Calculated properties

formula; space group; functional; formation energy [eV/atom]
Tl2Ta4O11; No. 20; DFT (r2SCAN); -2.71